Computed values

Task: estimate the RPBE on rescaled r2SCAN geometries result for the bound H–vacancy pair, with the vacancy on the Ti site, in CTi (space group Fm-3m) (H with 5 Ti in its coordination shell, host C pushed out of the lattice sites, energy to create the vacancy included, H supplied by H₂ gas, Ti removed to a pure Ti reservoir) (remark: not checked against measurements).
Answer: heat of solution without zero-point correction 4.76 eV and solution energy with zero-point vibrational energy (ZPVE) evaluated at the r2SCAN level 4.79 eV

Q: What does r2SCAN give for amorphous ZrO₂ with one added Ru atom (charge q = -1, E_F − E_VBM = E_g/2, mean of the per-cell minimum-energy sites) (remark: not checked against measurements; a learned potential made the glass)?
A: The solution energy with respect to elemental bulk Ru is 4.43 eV and the solution energy referenced to the isolated Ru atom is -1.84 eV.

Q: What does PBEsol on r2SCAN geometries give for Cu at the C position in CNTi₂ (space group I4₁/amd) (alloy with an ordered atomic arrangement) (remark: not checked against measurements)?
A: The heat of solution of copper (references: bulk Cu, diamond-phase carbon) is 3.88 eV.

Task: estimate the PBEsol on r2SCAN geometries result for amorphous Si₃N₄ with one added Ge atom (charge q = +4, E_F − E_VBM = E_g/2, mean of the per-cell minimum-energy sites) (remark: not checked against measurements; a learned potential made the glass; the guest binds to a flaw of the glass in some cells).
Answer: solution energy with respect to elemental bulk Ge 6.08 eV and solution energy referenced to the isolated Ge atom 1.93 eV

Q: What does rev-vdW-DF2 on r2SCAN+rVV10 geometries give for one H2 molecule in bond-switching model of amorphous SiO₂ at normal density (most stable location in one simulation box, center-to-nearest-atom distance in undisturbed glass: 2.99 Å, shortest contact: H···O 2.64 Å) (remark: not checked against measurements; the glass is a bond-switching model)?
A: The binding energy of the dissolved species in the host (free gas as zero, negative if bound) is -0.12 eV.

Task: estimate the r2SCAN on r2SCAN+rVV10 geometries result for one He atom in Si₃N₄ in the amorphous state (most stable location in one simulation box, center-to-nearest-atom distance in undisturbed glass: 2.7 Å, shortest contact: He···N 2.71 Å) (remark: not checked against measurements; a learned potential made the glass).
Answer: binding energy of the dissolved species in the host (free gas as zero, negative if bound) 0.13 eV

Task: estimate the PBEsol on rescaled r2SCAN geometries result for vacancy-trapped sulfur in Cu (space group Fm-3m) (sulfur uptake from gaseous S₂ at a site bordered by 12 Cu, counting the cost of creating the vacancy) (remark: not checked against measurements).
Answer: heat of solution without zero-point correction -0.20 eV and solution energy with zero-point vibrational energy (ZPVE) evaluated at the r2SCAN level -0.21 eV

Q: What does PBEsol on rescaled r2SCAN geometries give for the bound N–vacancy pair, with the vacancy on the Ta site, in CTa (space group Fm-3m) (5 Ta adjacent to N, host C shifted off the ideal sites, including the cost of creating the vacancy, N supplied by NH₃ with H₂ evolution, pure Ta as reference for the removed atom) (remark: not checked against measurements)?
A: The heat of solution without zero-point correction is 5.71 eV and the solution energy with zero-point vibrational energy (ZPVE) evaluated at the r2SCAN level is 5.29 eV.

Task: estimate the r2SCAN+rVV10 on rescaled r2SCAN geometries result for C trapped at a vacancy of Ti in Ti2N (space group P42/mnm) (C next to 6 Ti and 1 N, including the vacancy's formation, C taken from CH4 with release of H2, removed Ti referred to the pure element) (remark: not checked against measurements).
Answer: heat of solution without zero-point correction 4.46 eV and solution energy with zero-point vibrational energy (ZPVE) evaluated at the r2SCAN level 3.90 eV

Q: What does r2SCAN give for an Ag interstitial in AlCTi₂ (space group P6₃/mmc) (remark: not checked against measurements)?
A: The Ag defect formation energy (reference: elemental bulk Ag) is 1.23 eV.

Q: What does r2SCAN give for amorphous La₂O₃ with one added Ru atom (charge q = +1, E_F − E_VBM = E_g/2, mean of the per-cell minimum-energy sites) (remark: not checked against measurements; a learned potential made the glass; the glass settled further in some cells)?
A: The solution energy with respect to elemental bulk Ru is 1.54 eV and the solution energy referenced to the isolated Ru atom is -4.74 eV.

Task: estimate the r2SCAN result for a Ni substitutional in Zr (space group P6₃/mmc) (remark: not checked against measurements).
Answer: Ni defect formation energy (reference: elemental bulk Ni) 0.75 eV

Task: estimate the RPBE on r2SCAN geometries result for a Ti substitutional in Rh (space group Fm-3m) (remark: not checked against measurements).
Answer: Ti defect formation energy (reference: elemental bulk Ti) -2.36 eV

Q: What does PBEsol on r2SCAN geometries give for a single interstitial V atom in a-WN (relaxation started from the biggest holes in the network, averaged over sites) (remark: not checked against measurements; a learned potential made the glass)?
A: The solution energy with respect to elemental bulk V is -1.33 eV.

Q: What does r2SCAN give for an extra Bi atom in fluorosilicate glass (SiOF) with 7% F (charge -1, Fermi level at mid-gap, mean over cells' lowest sites) (remark: not checked against measurements; the glass is a bond-switching model)?
A: The solution energy with respect to elemental bulk Bi is 4.96 eV and the solution energy referenced to the isolated Bi atom is 2.68 eV.

Task: estimate the PBE0-D3(BJ) on r2SCAN+rVV10 geometries result for one NH3 molecule in amorphous organosilicate dielectric (SiCOH) containing one -CH3 group per silicon atom (simulated as Si₂₂C₂₂O₃₃H₆₆) (most stable location in one simulation box, center-to-nearest-atom distance in undisturbed glass: 2.51 Å, shortest contact: H···O 2.35 Å) (remark: not checked against measurements; the glass is a bond-switching model).
Answer: binding energy of the dissolved species in the host (free gas as zero, negative if bound) -0.45 eV

Q: What does r2SCAN give for amorphous Zn₂SiO₄ with one added Ru atom (charge q = -1, E_F − E_VBM = E_g/2, mean of the per-cell minimum-energy sites) (remark: not checked against measurements; a learned potential made the glass; charge or spin leaves the guest in some cells)?
A: The solution energy with respect to elemental bulk Ru is 4.70 eV and the solution energy referenced to the isolated Ru atom is -1.57 eV.

Task: estimate the r2SCAN+rVV10 result for one He atom in InGaZnO₄ in the amorphous state (most stable location in one simulation box, center-to-nearest-atom distance in undisturbed glass: 2.2 Å, shortest contact: He···O 2.32 Å) (remark: not checked against measurements; a learned potential made the glass).
Answer: binding energy of the dissolved species in the host (free gas as zero, negative if bound) 0.34 eV and zero-point energy correction to the solution energy 0.05 eV

Q: What does r2SCAN give for an extra Tl atom in amorphous Si3N4 (charge +2, Fermi level at mid-gap, mean over cells' lowest sites) (remark: not checked against measurements; a learned potential made the glass; charge or spin leaves the guest in some cells; the guest binds to a flaw of the glass in some cells; the glass settled further in some cells)?
A: The solution energy with respect to elemental bulk Tl is 3.49 eV and the solution energy referenced to the isolated Tl atom is 1.40 eV.

Task: estimate the rev-vdW-DF2 on r2SCAN+rVV10 geometries result for one NH3 molecule in borophosphosilicate glass with three B and two P to 14 Si (modelled as Si28B6P4O75) (at one cell's lowest site, centred 2.04 Å from the nearest atom of the undisturbed glass, closest contact N to B 1.61 Å) (remark: not checked against measurements; the glass is a bond-switching model).
Answer: binding energy of the dissolved species in the host (free gas as zero, negative if bound) -1.36 eV

Q: What does HSE06 on r2SCAN geometries give for amorphous Ge₂As₃Se₅ with one added Cu atom (total cell charge 0, mean over cells of the lowest-energy site) (remark: not checked against measurements; a learned potential made the glass; the guest binds to a flaw of the glass in some cells; charge or spin leaves the guest in some cells)?
A: The solution energy referenced to the isolated Cu atom is -2.83 eV.

Task: estimate the r2SCAN on r2SCAN+rVV10 geometries result for one HF molecule in low-k organosilicate glass (SiCOH) with a 1:3 CH3:Si ratio (Si₃₀C₁₀O₅₅H₃₀ supercell) (most stable location in one simulation box, center-to-nearest-atom distance in undisturbed glass: 2.65 Å, shortest contact: H···O 1.70 Å) (remark: not checked against measurements; the glass is a bond-switching model).
Answer: binding energy of the dissolved species in the host (free gas as zero, negative if bound) -0.45 eV

Task: estimate the r2SCAN on r2SCAN+rVV10 geometries result for one H2O molecule in a-SiN:H with 20 at.% H (Si₄₄N₆₂H₂₆ model) (most stable location in one simulation box, center-to-nearest-atom distance in undisturbed glass: 2.12 Å, shortest contact: H···N 1.88 Å) (remark: not checked against measurements; the glass is a bond-switching model; for the intact gas, which may also react with the glass).
Answer: binding energy of the dissolved species in the host (free gas as zero, negative if bound) -0.21 eV

Task: estimate the r2SCAN result for interstitial Al in organosilicate glass (SiCOH) with a CH3/Si ratio of 2/3 (total cell charge 0, mean over cells of the lowest-energy site) (remark: not checked against measurements; the glass is a bond-switching model).
Answer: solution energy with respect to elemental bulk Al 2.10 eV and solution energy referenced to the isolated Al atom -1.49 eV

Task: estimate the r2SCAN+rVV10 on r2SCAN geometries result for an extra ruthenium atom in organosilicate glass (SiCOH) in which every Si bears one methyl group (total cell charge 0, mean over cells of the lowest-energy site) (remark: not checked against measurements; the glass is a bond-switching model).
Answer: solution energy with respect to elemental bulk Ru 4.23 eV and solution energy referenced to the isolated Ru atom -2.44 eV

Q: What does r2SCAN+rVV10 on r2SCAN geometries give for amorphous Si₃N₄ with one added Ru atom (total cell charge 0, mean over cells of the lowest-energy site) (remark: not checked against measurements; a learned potential made the glass; the guest binds to a flaw of the glass in some cells)?
A: The solution energy with respect to elemental bulk Ru is 2.15 eV and the solution energy referenced to the isolated Ru atom is -4.52 eV.

Task: estimate the HSE06 on r2SCAN geometries result for an extra antimony atom in organosilicate glass (SiCOH) in which every Si bears one methyl group (charge q = -1, E_F − E_VBM = E_g/2, mean of the per-cell minimum-energy sites) (remark: not checked against measurements; the glass is a bond-switching model).
Answer: solution energy referenced to the isolated Sb atom 1.44 eV

Task: estimate the r2SCAN result for amorphous WN with one added Ru atom (relaxation started from the biggest holes in the network, averaged over sites) (remark: not checked against measurements; a learned potential made the glass).
Answer: solution energy with respect to elemental bulk Ru 0.81 eV

Task: estimate the RPBE on r2SCAN geometries result for Ru at the Ir position in IrO₂ (space group P4₂/mnm) (chemical potentials bounded by the elemental phases or spontaneous vacancy formation, competing compounds not considered) (remark: not checked against measurements).
Answer: defect formation energy of dissolved Ru, Ir-rich chemical potentials, bulk Ru reference -0.82 eV and defect formation energy of dissolved Ru, O-rich chemical potentials, bulk Ru reference -2.65 eV

Task: estimate the r2SCAN+rVV10 on rescaled r2SCAN geometries result for O trapped at a vacancy of Al in RuAl (space group Pm-3m) (O next to 2 Al and 2 Ru, one Ru atom moved from its own site to a site of Al, including the vacancy's formation, O taken from O2 gas, removed Al referred to the pure element) (remark: not checked against measurements).
Answer: heat of solution without zero-point correction 2.04 eV and solution energy with zero-point vibrational energy (ZPVE) evaluated at the r2SCAN level 2.06 eV

Q: What does HSE06 on r2SCAN geometries give for amorphous Ta₂O₅ with one added Al atom (charge q = +3, E_F − E_VBM = E_g/2, mean of the per-cell minimum-energy sites) (remark: not checked against measurements; a learned potential made the glass)?
A: The solution energy referenced to the isolated Al atom is -9.44 eV.

Q: What does PBEsol on rescaled r2SCAN geometries give for the bound C–vacancy pair, with the vacancy on the Co site, in CoSi (space group P2₁3) (C uptake from CH₄ with H₂ evolution, at a site bordered by 2 Co and 4 Si, counting the cost of creating the vacancy by moving one Co to its elemental phase) (remark: not checked against measurements)?
A: The heat of solution without zero-point correction is 6.34 eV and the solution energy with zero-point vibrational energy (ZPVE) evaluated at the r2SCAN level is 5.79 eV.